Computed values

formula & symmetry & case & theory & calculated band gap [eV] & observed \\
\hline
Li2HfP2 & P-3m1 & - & DFT-PBEsol & 0.00 & - \\
Ga2AlInAs3Sb & Cm & - & HISS & 1.38 & - \\
CaCu2SiTe4 & I-42m & - & optB88-vdW & 0.95 & - \\
AgAlTe2 & I-42d & -1.6% uniaxial strain along [110] & hybrid DFT (HSE06) & 2.08 & unstrained AgAlTe2 (chalcopyrite, I-42d): band gap 2.35 eV \\
Pb3Zn2S2Se3 & R3m & lattice parameters set to Pb3Sn2S2Se3 values & hybrid DFT (HSE06) & 0.94 & - \\
Hg3MgSeTe3 & Pmm2 & - & DFT (LDA) & 0.00 & - \\
CaAlGa3O7 & P1 & - & GLLB-SC & 5.83 & - \\
MoTaAlC & P63mc & - & HISS+SOC & 0.00 & - \\